Computed values

* Y$_{3}$PtTe in P2$_{1}$/m: r2SCAN+rVV10 C$_{abs}$/V of a small sphere in water (400–700 nm) 23 μm²/μm³, C$_{abs}$/V of a small sphere in water (700–1350 nm) 6.6 μm²/μm³
* SrMgZn$_{3}$ in P4$_{2}$/mmc: r2SCAN Mg quadrupolar coupling constant C$_{Q}$ (absolute value) 7.16 MHz, highest pure quadrupole resonance frequency of magnesium 2.15 MHz
* K3Sr2TaO6 in C2/m: r2SCAN formation energy per atom -2.63 eV per atom
* K$_{2}$AgCl$_{3}$F in Immm: r2SCAN+rVV10 formation energy per atom -1.76 eV per atom
* TmRu$_{2}$Si$_{2}$ in I4/mmm: r2SCAN (remark: metallic, and in good metals electrons carry most of the heat) B/G 1.99, speed of sound (longitudinal) 5.68 km s⁻¹, transverse sound velocity 3.12 km s⁻¹, mean acoustic wave velocity 3.48 km s⁻¹, Debye temperature 409 K, glass limit of κ$_{lat}$ 1.0 W m⁻¹ K⁻¹
* InCrVCl$_{6}$ in P312: r2SCAN+U+rVV10 occupied V 3d band centre relative to the VBM -1.14 eV, per-atom electron population of the occupied Cl(3p) states 5.5, occupied Cl 3p band centre relative to the VBM -3.98 eV
* C14H11N2O11Tb in P-1: r2SCAN+rVV10 shifted to the HSE06 gap 589 nm refractive index for polarization 23° off the c-axis 1.56, refractive index at 589 nm for light polarized at 22° to a 1.93, real part of the refractive index at 589 nm with the electric field 30° off the b axis 2.03
* C7H7Ag2BrO8S in P-1: r2SCAN+rVV10 Br quadrupolar coupling constant C$_{Q}$ (absolute value) 569 MHz, highest pure quadrupole resonance frequency of bromine 285 MHz
* TaNb$_{6}$Mo$_{2}$ in C2/m: r2SCAN C$_{abs}$/V of a small sphere in water (400–700 nm) 12 μm²/μm³, C$_{abs}$/V of a small sphere in water (700–1350 nm) 4.1 μm²/μm³
* Ti6InBi in Pm-3: r2SCAN nearest-neighbour spacing d(Ti–Ti) 2.61 angstrom, minimum titanium–indium bond distance d$_{min}$ 2.96 angstrom, minimum titanium–bismuth bond distance d$_{min}$ 2.98 angstrom
* Ba$_{4}$SrSb$_{3}$O$_{12}$ in Im$\bar{3}$m: r2SCAN EFG asymmetry parameter η at the Sb site 0.00, Sb quadrupolar coupling constant C$_{Q}$ (absolute value) 373 MHz, highest pure quadrupole resonance frequency of antimony 112 MHz
* Ni$_{3}$AgZn$_{4}$ in R$\bar{3}$m: r2SCAN lightness (L*) 75, a* (CIELAB colour) 4, color parameter b* 15, chroma (C*$_{ab}$) 15
* BaAgGa$_{2}$Ge in Imm2: r2SCAN V/N 22.7 Å³/atom
* tavorite Fe(SO$_{4}$)F in C2/c: r2SCAN+U stiffness coefficient c$_{44}$ 30.2 GPa, stiffness coefficient c$_{55}$ 78.7 GPa, stiffness coefficient c$_{66}$ 46.1 GPa, stiffness coefficient c$_{15}$ -42.9 GPa, stiffness coefficient c$_{25}$ 4.5 GPa, stiffness coefficient c$_{35}$ 11.1 GPa
* MgRhPuO$_{6}$ in P$\bar{3}$1c: r2SCAN formation energy relative to the convex hull 66 meV atom⁻¹, energy of cohesion 5.16 eV per atom, volumetric mass density 7.43 g/cm3, DFT+SOC formation energy -2.176 eV per atom
* V$_{2}$O$_{3}$F$_{3}$ in P1: r2SCAN+U average Bader volume of V 6.8 Å3, average Bader volume of O 14.9 Å3, average Bader volume of F 13.6 Å3
* FeV$_{2}$O$_{6}$ in C2/m: r2SCAN+U mean atoms-in-molecules (AIM) charge on Fe 1.57 e, mean atoms-in-molecules (AIM) charge on V 2.34 e, mean atoms-in-molecules (AIM) charge on O -1.04 e
* La$_{3}$AgZn in Cmcm: r2SCAN N(E$_{F}$) 0.93 per eV per atom
* Ni$_{4}$AlSi$_{3}$ in R3: r2SCAN optical reflectivity R at 450 nm 54 %, optical reflectivity R at 550 nm 55 %, optical reflectivity R at 633 nm 55 %, optical reflectivity R at 650 nm 54 %
* ZrPd$_{12}$Sn$_{3}$ in P4/mmm: r2SCAN V/N 16.0 Å³/atom
* TaW$_{3}$ in Cmmm: r2SCAN (remark: metallic, and in good metals electrons carry most of the heat) B/G 2.23, speed of sound (longitudinal) 4.98 km s⁻¹, transverse sound velocity 2.63 km s⁻¹, mean acoustic wave velocity 2.94 km s⁻¹, Debye temperature 346 K, glass limit of κ$_{lat}$ 0.89 W m⁻¹ K⁻¹
* Ag3Zn2F8 in C2/m: r2SCAN stiffness coefficient c$_{11}$ 74.2 GPa, stiffness coefficient c$_{12}$ 52.6 GPa, stiffness coefficient c$_{13}$ 25.1 GPa, stiffness coefficient c$_{22}$ 115 GPa, stiffness coefficient c$_{23}$ 26.5 GPa, stiffness coefficient c$_{33}$ 35.7 GPa
* C$_{24}$H$_{18}$N$_{4}$O$_{6}$PdS$_{2}$ in P$\bar{1}$: r2SCAN+rVV10 shifted to the HSE06 gap 589 nm refractive index for polarization 25° off the c-axis 1.72, real part of the refractive index at 589 nm with the electric field 43° off the b axis 1.82, refractive index at 589 nm for light polarized at 18° to a 1.94
* KBeVTe$_{3}$ in P2$_{1}$/m: r2SCAN+rVV10 Be quadrupolar coupling constant C$_{Q}$ (absolute value) 0.215 MHz, highest pure quadrupole resonance frequency of beryllium 0.108 MHz, electric field gradient V$_{zz}$ at V 3.96 ×10²¹ V/m², EFG asymmetry parameter η at the V site 0.31, V quadrupolar coupling constant C$_{Q}$ (absolute value) 4.97 MHz, highest pure quadrupole resonance frequency of vanadium 1.06 MHz
* Pb2As3O6Br in P21/m: r2SCAN with spin–orbit coupling spin splitting of the valence band 0.00 meV, linear-in-k valence-band spin-splitting parameter 0.00 eV Å, energy separation of the spin-split conduction bands 0.00 meV, spin-splitting coefficient α$_{CB}$ 0.00 eV Å
* BaZn2GeSi in I4mm: r2SCAN per-atom electron population of the occupied Ba(5p) states 6.0, barycentre of the filled part of the Ba 5p band referenced to the Fermi energy -13.72 eV, per-atom electron population of the occupied Zn(3d) states 10, barycentre of the filled part of the Zn 3d band referenced to the Fermi energy -7.71 eV, per-atom electron population of the occupied Ge(4s) states 1.6, barycentre of the filled part of the Ge 4s band referenced to the Fermi energy -8.76 eV
* Ti$_{8}$Al$_{3}$ in C2/m: r2SCAN (remark: metallic, and in good metals electrons carry most of the heat) B/G 1.73, speed of sound (longitudinal) 6.85 km s⁻¹, transverse sound velocity 3.91 km s⁻¹, mean acoustic wave velocity 4.35 km s⁻¹, Debye temperature 506 K, glass limit of κ$_{lat}$ 1.2 W m⁻¹ K⁻¹
* La2PtAl in Amm2: r2SCAN magnetisation μ$_{0M}$ 0.057 T, spin polarization ratio at the Fermi level 0.0 %
* BaLa2Ti3O10 in Cmcm: r2SCAN shifted to the HSE06 gap n(0) 2.16, electronic part of the relative permittivity (ε$_{el}$) 4.65, index of refraction at 589 nm 2.22, birefringence in the long-wavelength limit 0.029, birefringence Δn at 589 nm 0.025, Abbe no. 26
* LiVH$_{4}$P$_{4}$O$_{14}$ in P$\bar{1}$: r2SCAN+U+rVV10 formation energy per atom -2.13 eV per atom
* CaCu$_{2}$O$_{3}$ in Cmmm: r2SCAN net spin moment 0.00 μ_B/atom
* Au$_{2}$SbS$_{2}$ in C2/m: r2SCAN+rVV10 shifted to the HSE06 gap n(0) 3.15, electronic part of the relative permittivity (ε$_{el}$) 9.95, index of refraction at 589 nm 3.70, birefringence in the long-wavelength limit 0.153, birefringence Δn at 589 nm 0.216, optical absorption edge at 1 μm⁻¹ (direct transitions only) 1.63 eV